N<sub>O</sub>–Sn<sub>Hf</sub> in monoclinic HfO<sub>2</sub> (O site (3 × Hf, 2.04–2.14 Å), q = +1) was studied in r²SCAN (remark: such values missed their lab check, which had only other elements; the frozen core may make Hf's shifts 10 to 20% too large), where its Hf 4f E<sub>B</sub>(defective) − E<sub>B</sub>(pristine) in the initial-state picture for an atom 2.8 Å from the defect centre equals -0.07 eV, its Hf 4f E<sub>B</sub>(defective) − E<sub>B</sub>(pristine) in the initial-state picture for an atom 3.0 Å from the defect centre equals 0.19 eV and its Hf 4f E<sub>B</sub>(defective) − E<sub>B</sub>(pristine) in the initial-state picture for an atom 3.7 Å from the defect centre equals 0.35 eV.